First-principles data

V2DyGdO8 in I-4m2; PBEsol (remark: doubtful); GdVO4–DyVO4 mixing energy (I41/amd endmembers as reference): 3.229 meV/atom